DFT results

Hf$_2$CN in P4/mmm was studied in PBE, where its density ρ equals 13.07 g cm⁻³, its nearest-neighbor distance averaged over all atoms equals 2.298 Å, its average distance from N to its 6 nearest neighbors equals 2.300 Å and its average distance from C to its 6 nearest neighbors equals 2.300 Å.

Within PBEsol, the InGa$_2$B$_2$P$_5$ (100) surface in I$\bar{4}$m2 (5.4 Å film) is found to have a vacuum work function of 4.96 eV.

Zn$_2$ZrTiO$_6$ in C2/m was studied in rigid-ion Morse (force field), where its compression modulus equals 160 GPa.

Within rVV10, a two-dimensional structure of GeBiSbTe4 in R3m, #160 (1 layer thick) (remark: doubtful) is found to have an E$_{vac}$ − E$_{CBM}$ of 4.51 eV.

the LaAu (110) surface in Pm$\bar{3}$m (10.5 Å film) was studied in PBE (remark: doubtful: it includes the strain energy of another functional's geometry), where its surface energy γ equals 0.84 J/m2.

ZrSnS$_4$ in P2/m was studied in PBE+D3(BJ), where its lowest ω$_{opt}$(Γ) (< 0 if imaginary) equals 38.76 cm-1.

the InAlN$_2$ (11$\bar{2}$0) surface in P3m1 (8.3 Å film) was studied in PBEsol, where its valence band maximum below the vacuum level equals 5.35 eV.

Within HSE06@PBE, a two-dimensional structure of HfSSe in P3m1 (4 layers) is found to have a computed band gap E$_g$ of 1.40 eV.

the WRu (11$\bar{2}$0) surface in R$\bar{3}$m (8.3 Å film) was studied in WC, where its electronic DOS in a window of about ±0.2 eV centered on the Fermi energy equals 0.941 states/eV per atom.

Within AM05, Ge$_3$Si$_5$ in Cm is found to have a directional harmonic mean hole mass ⟨1/m$_h$*⟩⁻¹ of 0.160 m₀.

Within MACE-MPA-0 (machine-learned potential), the In$_5$P$_4$As (100) surface in Imm2 (4.2 Å film) is found to have a surface energy γ of 0.46 J/m2.

C-type Lu$_2$Si$_2$O$_7$ was studied in AM05 (remark: doubtful: it includes the strain energy of another functional's geometry), where its E$_f$ equals -3.17 eV atom⁻¹.

Within PBE, CoNiSnSi in P4mm is found to have a cell volume per atom of 14.4 A^3/atom.

Within PBEsol, a two-dimensional structure of Bi$_3$SbSeSTe$_4$ (remark: doubtful) is found to have a valence band maximum below the vacuum level of 5.24 eV.

the Co$_4$Pt$_2$Ni (100) surface in C2/m (12.7 Å film) was studied in PBEsol, where its vacuum work function equals 4.95 eV.

ZrNb$_3$C$_4$ in R$\bar{3}$m was studied in PBEsol, where its electronic DOS in a window of about ±0.4 eV centered on the Fermi energy equals 0.330 states/eV per atom.

A (10$\bar{1}$1) slab of In (about 12 Å thick, with Sn for the outermost In) was studied in PBE+rVV10L, where its vacuum work function equals 4.18 eV.

RbYCdN$_2$ in P222 was studied in PBE (remark: doubtful: it includes the strain energy of another functional's geometry), where its E$_f$ equals -0.20 eV atom⁻¹.

Within PBEsol, a (11$\bar{2}$0) slab of NiAl (about 8 Å thick ({110} on the underlying cubic axes), with Sn for the outermost Al) is found to have an electronic DOS in a window of about ±0.2 eV centered on the Fermi energy of 0.733 states/eV per atom.

Within PET-MAD-S 1.6 (machine-learned potential), a two-dimensional structure of YCl in R$\bar{3}$m (1 layer) (remark: doubtful: it includes the strain energy of another functional's geometry) is found to have an E$_f$ of -1.71 eV atom⁻¹.

Within PBE+D3(BJ), a two-dimensional structure of Sn$_2$Ge$_2$SeS$_7$ (remark: doubtful: it includes the strain energy of another functional's geometry) is found to have a ΔE$_{mix}$ vs. isostructural 2D SnGeSe$_4$ and 2D SnGeS$_4$ of 1.365 meV per atom.

the body-centered cubic Ta (110) surface (9.3 Å film) was studied in PBEsol, where its electronic DOS in a window of about ±0.2 eV centered on the Fermi energy equals 1.280 states/eV per atom.

Within PET-MAD-S 1.6 (machine-learned potential), AuCuSn$_2$ in P$\bar{3}$m1 is found to have a C44 of 31.16 GPa.

The neutral Zn vacancy (VZn) in Hg$_2$ZnS$_3$ in P3m1 (24-atom cell) was studied in PBE (remark: doubtful: the moment doesn't fit the electron count, so bands are partly filled on this k-mesh), where its computed largest energy gap near the Fermi level equals 0.263 eV and its computed HOMO-LUMO energy gap ΔE$_{HL}$ equals 0.000 eV.

Within PBE, Nb replacing Zr (NbZr) in CdZrO$_3$ in R3c (1 in 6) (remark: doubtful) is found to have a total magnetic moment per cell of 0.344 Bohr magnetons and a largest on-site spin moment of 0.189 Bohr magnetons.

Within PBE, HfZrSi$_4$ in F222 is found to have a unit-cell parameter a of 5.081 Å, a cell length b of 8.662 Å, a lattice parameter c of 8.955 Å, a density ρ of 6.439 g cm⁻³, a nearest-neighbor distance averaged over all atoms of 2.652 Å and an average distance from Zr to its 14 nearest neighbors of 2.981 Å.

Zr3CuPd3Si2 in P-62m was studied in PBEsol, where its cell volume per atom equals 16.0 A^3/atom.

Within PBEsol, the Ta$_5$NbN$_6$ (10$\bar{1}$0) surface in P$\bar{6}$2m (9.0 Å film) is found to have a vacuum work function of 4.71 eV.

Al replacing Sn (AlSn) (site 1 of 2) in Sn$_2$GeSiO$_8$ in Imm2 (1 in 8) was studied in r2SCAN+D3(BJ), where its substitution energy equals -1.86 eV.

the double perovskite Ba$_2$CaOsO$_6$ (110) surface (6.0 Å film) was studied in PBE, where its E$_{vac}$ − E$_{CBM}$ equals 3.02 eV.

The (11-20) surface of TiCrSe2 in P-3m1 (5.4 Å film) was studied in PBEsol, where its vacuum work function equals 4.22 eV.

SrCd$_2$As$_2$ in P$\bar{3}$m1 was studied in HSE06@PBE, where its computed minimum direct band gap equals 0.914 eV.